DFT results

According to DD-r²SCAN, Pb_{Zn} in zincblende zinc(II) selenide (net spin 0 μB at charge +2 and 1 μB at charge +1) (remark: such barriers missed their lab check, and real ones can be far lower) has a classical capture barrier from the configuration-coordinate curves (electron capture at charge +2) of 1.78 eV, a Marcus capture barrier (electron capture at charge +2) of 2.24 eV, a classical capture barrier from the configuration-coordinate curves (hole capture at charge +1) of 0.02 eV and a Marcus capture barrier (hole capture at charge +1) of 0.01 eV.
At the r2SCAN level, stannic oxide (P42/mnm, #136) (rutile-type structure, in tension along [110], other stresses relaxed) (remark: past the first instability in r2SCAN) shows a transverse strain (perpendicular to the load and to [001], at 10% tensile strain) of 1.3 %, a transverse strain (perpendicular to the load and to [001], at 12.5% tensile strain) of 1.7 %, a transverse strain (perpendicular to the load and to [001], at 15% tensile strain) of 2.1 %, a transverse strain (perpendicular to the load and to [001], at 17.5% tensile strain) of 2.6 % and a transverse strain (perpendicular to the load and to [001], at 20% tensile strain) of 3.0 %.
At the r2SCAN level, an In atom (bonded to 6 O; 3.98 Å from the defect) at an O vacancy holding one H (charge +1; as H on metal; the missing O was bonded to 1 In, 1 Ga and 2 Zn; nearest metals Zn at 1.8 Å, Zn at 1.9 Å, In at 2.2 Å, Ga at 2.3 Å and Zn at 3.4 Å) in amorphous In-Ga-Zn oxide (In:Ga:Zn = 2:1:3) (remark: not checked against measurements; a learned potential made the glass; without the cell's charged background, about 0.2 eV higher per unit of positive charge; with the core hole its sign may differ) shows an initial-state In 1s binding-energy shift (relative to its element's mean in the defect-free film) of 0.32 eV and an initial-state In 1s binding-energy shift (relative to the same atom without the defect) of 0.12 eV.
At the HSE06 on r²SCAN geometries level, an In atom (bonded to 5 O; to 6 O without the defect; 3.89 Å from the defect) at an O vacancy (charge 0; the missing O was bonded to 1 In, 1 Ga and 1 Zn; nearest metals Zn at 1.6 Å, Ga at 1.6 Å, In at 2.2 Å, Ga at 3.2 Å and Ga at 3.7 Å) in a-InGaZnO (In:Ga:Zn = 3:2:1) (remark: such values missed their lab check, which had only other elements; a learned potential made the glass; the sign means little, as η is near 1) shows a quadrupole coupling C_Q of ¹¹⁵In of -226 MHz.
According to r²SCAN+rVV10, ZrSSe (Se-Zr-S from the top) on ZrSe2 in the AbC BcA stacking (sites lettered from the bottom, anions in capitals, strained to a common lattice) (remark: not checked against measurements) has an energy relative to AbC AbC stacking of 23.95 meV per unit cell, an interlayer spacing between the facing atomic planes of 3.182 Å, an electrostatic potential step (vacuum above minus below) of -119.0 mV, an interlayer shear mode of rigid layers of 10.8 cm-1, an interlayer breathing mode of rigid layers of 31.5 cm-1 and an electron transfer from the lower layer to the upper of 1.07 ×10¹² cm⁻².
At the PBEsol level, diffusion of the interstitial F along the Σ11 (113)[1-10] symmetric tilt grain boundary in fluorite NiSi2 (remark: not checked against measurements; some host atoms leave their sites in the lowest form) shows a segregation energy from the same defect in bulk NiSi2 (negative if bound) of -2.05 eV.
At the r²SCAN+rVV10 level, the ligand transfer F* + TiBr4 → Br* + TiFBr3, which hands Br to a top La atom (originally bonded to 9 F) on LaF3(0001) facet (1.33 nm² cell) (remark: other bonds change too; the saddle may be that of another motion) shows a Br-La distance at the transition state (a bond that the reaction forms) of 3.15 Å, a Ti-F distance at the transition state (a bond that the reaction forms) of 1.96 Å, a Ti-Br distance at the transition state (a bond that the reaction breaks) of 2.57 Å, a F-La distance at the transition state (a bond that the reaction breaks) of 4.01 Å and a lower bound on the transition state's imaginary frequency of 33 cm-1.
At the ωB97X-D3(BJ) level, the gas-phase abstraction RhH(PF3)4 + OH → Rh(PF3)4 + H2O shows a Rh-H distance (reacting bond in the first reactant) of 1.59 Å, a Rh-H Mayer bond order (reacting bond in the first reactant) of 0.77 and a Hirshfeld charge on the Rh in the first reactant of -0.02 e.
According to r²SCAN with HSE06 band edges + a polaron self-interaction correction, Gd_{Zr} in ordered Hf0.5Zr0.5O2 (P21, #4) (an ordered alloy) (remark: the carriers may be the host's own; a charge may not be stable; the host's gap may be too narrow; the carriers probably lie mostly on the host's atoms; this method missed its lab check; 4f levels left out) has a transition level above valence band (+1/0) of 0.67 eV.
At the HSE06 level, the Ti_{Hf}-Vac_{Hf} complex in zircon-type hafnium orthosilicate (charge -1, spin 1/2, about C1 symmetry, nucleus: Ti with 7 O at 1.81 to 2.15 Å, part of the defect, 4.0 Å from the atom with the most spin) (remark: this charge is never the stable one) shows a net spin on the atom (in its Voronoi cell) of 0.000 electrons.
At the PBEsol on rescaled r²SCAN geometries level, a free-standing 2.93 nm thick (010) film of TiSi2 (Cmcm) (21 atomic layers, both faces Si-terminated and cut 1.99 Å above the next Ti layer) (remark: not checked against measurements) shows an excess energy over the bulk crystal (0 K, surplus atoms referred to diamond Si) of 0.102 eV/atom and an excess energy per nominal surface area (0 K, surplus atoms referred to diamond Si) of 1.72 J/m².
According to PBEsol on r²SCAN geometries, Ir diffusion via vacancies in tantalum monocarbide (Fm-3m, #225) (on C's site, paired with a vacancy of C, rich limits set by the pure elements or spontaneous vacancies, ignoring other compounds) (remark: the same calculation in r2SCAN missed its lab check; diffusion in real samples may be far faster) has an activation energy of diffusion with equilibrium vacancies (Ta-rich) of 2.81 eV and an activation energy of diffusion with equilibrium vacancies (C-rich) of 3.24 eV.
According to harmonic transition-state theory on rev-vdW-DF2, the step H2* + Cl* → HCl* + H* on Mo(321) with a preadsorbed Cl coverage of 7.2 nm⁻² (1.11 nm² cell) (remark: this method missed its lab check on clean surfaces' barriers; the barrier may be too high, as the path starts above the reactants' lowest state) has a log10 of the forward rate constant in s⁻¹ (200 °C, per site at unit coverages) of -4.0, a log10 of the forward rate constant in s⁻¹ (300 °C, per site at unit coverages) of -1.1, a log10 of the forward rate constant in s⁻¹ (400 °C, per site at unit coverages) of 0.9 and a log10 of the backward rate constant in s⁻¹ (300 °C, per site at unit coverages) of 7.0.
At the HSE06 level, Rh on In's site in zinc-blende InP (F-43m) (in its lowest form at each charge) (remark: the spin is unsure) shows a transition level above valence band (+1/0) of 0.48 eV, a pressure coefficient of the transition level's height above the valence band (+1/0) of -3 meV/GPa and a pressure coefficient of the transition level's depth below the conduction band (+1/0) of 92 meV/GPa.
At the r²SCAN+rVV10 on r²SCAN geometries level, the recoil ejection of H from the surface of HCl/Si(100) at a coverage of 1.7 HCl per nm² (starting from the clean p(2×2) buckled-dimer surface) (kick along the outward normal to the H atom, which has 1 H-Si bond to the surface and lies 0.51 Å below the highest atom, 1.18 nm² cell at 0 K) (remark: the same calculation in r2SCAN missed its lab check on differences between elements' cohesive energies) shows a frozen-atom removal energy (to take neutral H far away with every atom frozen) of 3.52 eV.
According to PBEsol on rescaled r²SCAN geometries, a free-standing 1.1 nm thick (100) film of CuAl2 (I4/mcm) (11 atomic layers, both faces Al-terminated and cut 1.09 Å above the next Al layer, with 3.5 Cl atoms/nm² adsorbed in an ordered layer on the top face) (remark: this method missed its lab check on elements' work functions; partly reconstructed from the ideal cut) has a work function (mean of the top and bottom faces) of 4.82 eV.
According to harmonic transition-state theory on optB88-vdW//rev-vdW-DF2, the reaction CH3CH2I* → CH3CHI* + H* on Rh(111) precovered with 9.9 F per nm² (1.01 nm² cell) (remark: the same calculation in rev-vdW-DF2 missed its lab check on clean surfaces' barriers; an adsorbed state may be short-lived) has a log10 of the backward rate constant in s⁻¹ (300 °C, per site at unit coverages) of 8.7.
According to RPBE on rescaled r²SCAN geometries, a free-standing 2.95 nm thick (001) film of NbAs (I41md) (20 atomic layers, unlike faces with the top one Nb-terminated, with 8.3 N atoms/nm² adsorbed in an ordered layer on the top face, 300 K, current along the more conductive in-plane <100> axis) (remark: not checked against measurements) has a ballistic conductance per width of 8.39 G₀/nm, a ballistic conductance per cross-sectional area of 0.219 ×10¹⁵ S/m², a ratio to the bulk's ballistic conductance per area of 4.09, a ratio to the bulk's conductivity (at the same constant relaxation time) of 3.33 and a ratio to the clean film's ballistic conductance (along the same crystal direction) of 1.16.
At the rev-vdW-DF2 level, interstitial carbon just below the Ni/Si-terminated (010) surface of NiSi (axes b < a < c, 1.7 C atoms/nm², most stable site up to 2.15 Å deep) (remark: this method missed its lab check on pure metals; a host atom moved far off its site) shows an absorption energy (C taken from gaseous CH4 minus 2 H2, negative if exothermic) of 2.42 eV and an energy relative to C on the surface of 0.67 eV.
At the rev-vdW-DF2 level, an ordered monolayer of the sulfonic acid C18H38O3S (R-SO3H → RSO3* + H*, R = octadecyl, H* on a surface anion) on bare GeO2(110) in the rutile structure (3.74 molecules per nm², 2 per cell) (remark: sensitive to the slab's thickness) shows a number of gauche bonds in the tails of 0 per cell, a mean number of bonds to the surface of 1.5 per molecule and a mean bond length from the molecule's O to the surface's Ge of 2.00 Å.
At the r²SCAN+rVV10 level, an antiparallel bilayer of Bi2SeTe2 sliding from AbCaB CbAcB to AbCaB AcBaC stacking (sites lettered from the bottom, anions in capitals) (remark: not checked against measurements) shows a change in the electrostatic potential step (vacuum above minus below) of -77.0 mV, a switchable 2D polarization (half the magnitude of the change in the vertical dipole per area) of 0.341 pC/m, an interlayer binding energy of 18.17 meV/Å², a sliding barrier of 25.59 meV per unit cell, a sliding barrier per area of 1.609 meV/Å² and a peak interlayer shear stress of 330 MPa.
According to HSE06 on r²SCAN+rVV10 geometries, a freestanding (0001)-oriented film of wurtzite AlN (P63mc, 2 cation layers thick) (2×2 cell, with 3 × (OH⁻ added on the positive face and H⁺ added on the negative face) per 33 Å² cell) (remark: this method missed its lab check; it may have no barrier to the lower form; sensitive to the arrangement of H; only metastable; the k-mesh can miss a band edge) has an ionisation energy (from the bulk band edge, polarization's positive face) of 7.54 eV and an ionisation energy (from the bulk band edge, polarization's negative face) of 5.32 eV.
At the r²SCAN+rVV10 level, the reaction Sn-O-H* + LaCp3 → Sn-O-La(C5H5)2* + CpH (next cycle's ligand exchange; following O-H* + SnCl4 → O-SnCl3* + HCl and then O-SnCl3* + H2O → O-SnCl2(OH)* + HCl and then O-SnCl2(OH)* + H2O → O-SnCl(OH)2* + HCl and then O-SnCl(OH)2* + H2O → O-Sn(OH)3* + HCl; the grafted Sn is bonded to one O and one OH of the surface) on α-cristobalite SiO2(101) with 4.9 single silanols per nm² (1.63 nm² cell) (remark: the starting surface has a lower form) shows a zero-point correction to the activation barrier (from the adsorbed state) of -0.13 eV, a zero-point correction to the transition-state energy (relative to the separated reactants) of -0.10 eV, a zero-point correction to the adsorption energy before reaction of 0.03 eV and a zero-point correction to the reaction energy (from the separated reactants to the separated products) of -0.02 eV.
At the HSE06 on r²SCAN geometries level, a Zn atom (with a share of the trapped electrons; neighbours O at 1.99, 2.15 and 2.16 Å; nearest metal Zn at 2.76 Å; 1.79 Å from the defect) at an O vacancy (charge 0; the missing O was bonded to 4 Zn; nearest metals Zn at 1.5 Å, Zn at 1.8 Å, Zn at 1.9 Å, Zn at 2.5 Å and Zn at 3.3 Å) in amorphous Ga-Zn oxide (Ga:Zn = 1:5) (remark: such values missed their lab check; a learned potential made the glass) shows a quadrupole coupling C_Q of ⁶⁷Zn of 19.5 MHz and a field-gradient asymmetry η of 0.77.
At the r2SCAN level, interstitial C next to a vacancy of Ru in Ru2Si (Pnma) (vacancy on the 4c Ru site whose nearest neighbor is Si at 2.44 Å, in another hole beside the vacant site) shows a relaxation volume (192-site supercell) of 1.6 Å³, a distance from the defect atom to the nearest Ru atom of 1.99 Å, a distance from the C defect atom to the center of the vacant site of 3.76 Å and a Bader charge of the C defect atom of -1.14 e.
According to r²SCAN ΔSCF on r²SCAN+rVV10 geometries, a surface Al atom (bonded to 4 O, and to O of the adsorbate; 1.1 Å below the adsorbate-free surface's top heavy atom) beside intact adsorbed Hf(MeCp)2Me(OMe) on amorphous Al2O3 surface at a coverage of 7.2 OH per nm² (coverage 0.45 per nm²) (remark: its lab check passed, but had no case like this; one small patch, and a learned potential made the glass; the surface is metastable, as it has a lower form; its calibration, in a metal, may not carry over; a bond of the surface opens) has a core-level Al 2p3/2 binding energy (from the vacuum level of the adsorbate-free surface, calibrated to one measured line) of 79.48 eV.
At the harmonic transition-state theory on rev-vdW-DF2 level, the reaction Ru(C6H6)(chd)* → Ru(chd)* + C6H6* on Ru(10-15) (chd: 1,3-cyclohexadiene) (remark: this method missed its lab check on barriers; an adsorbate's ring lies on the surface, and has nearly left its metal; no saddle, as the path falls straight to the products) shows a log10 of the forward rate constant in s⁻¹ (200 °C) of 12.2, a log10 of the forward rate constant in s⁻¹ (300 °C) of 12.4 and a log10 of the forward rate constant in s⁻¹ (400 °C) of 12.5.
At the r²SCAN on HSE06 geometries level, the Sc_{Mg}-Sc_{Mg} complex in B1 magnesia (charge 0, spin 1, about D2h symmetry, nucleus: Sc with 6 O at 2.17 to 2.25 Å, part of the defect and with the most spin, mean of 2 alike) (remark: transition-metal guests' couplings missed their lab check; the orbital term is left out, and may be large) shows an isotropic ⁴⁵Sc hyperfine coupling a of 15.5 MHz and an axial ⁴⁵Sc hyperfine coupling b (A∥ = a + 2b) of 11.9 MHz.
At the r2SCAN level, an O atom (bonded to 2 In; to 2 In and 1 Zn without the defect; 1.55 Å from the defect) at an O vacancy holding two H (charge +2; as one H on metal and a hydroxyl; the missing O was bonded to 2 In and 2 Zn; nearest metals Zn at 2.2 Å, In at 2.2 Å, Zn at 2.3 Å, In at 2.6 Å and In at 2.9 Å) in amorphous In-Zn-O with In:Zn = 2:1 (remark: not checked against measurements; a learned potential made the glass; includes a lasting rearrangement of the glass; without the cell's charged background, about 0.2 eV higher per unit of positive charge; with the core hole its sign may differ) shows an initial-state O 1s binding-energy shift (relative to its element's mean in the defect-free film) of -0.14 eV and an initial-state O 1s binding-energy shift (relative to the same atom without the defect) of -0.02 eV.
At the PBEsol on r²SCAN geometries level, Zr_W substitutional defect in amorphous WSi2 (mean over sites) (remark: not checked against measurements; a learned potential made the glass) shows a substitution energy (against bulk Zr and bulk W) of -0.49 eV.
At the LC-ωPBE-D3(BJ)/SMD//B3LYP-D4 level, the aqueous cleavage of the Ge-H bond of Ge(GeH3)3-H (a cluster model of germanium) by water (helped by NH3) (3 further explicit waters, etchant at 1 mol/L, direct path with no adduct) (remark: this method missed its lab check; the change with temperature is unreliable; ωB97M-V's barriers for Ge and SiGe are far above those from measured etch rates) shows a log10 of the Eyring rate per bond in s⁻¹ (80 °C, 1 mol/L of etchant) of -10.4.
At the HSE06 on r²SCAN geometries level, an O atom (bonded to 2 Ga and 2 Zn; 3.90 Å from the defect) at an O vacancy holding one H (charge +1; as H on metal; the missing O was bonded to 1 Ga and 2 Zn; nearest metals Ga at 1.8 Å, Zn at 1.9 Å, Zn at 2.6 Å, Zn at 3.4 Å and Ga at 3.4 Å) in amorphous Ga-Zn-O with Ga:Zn = 1:2 (remark: such values missed their lab check; a learned potential made the glass) shows a quadrupole coupling C_Q of ¹⁷O of -4.18 MHz.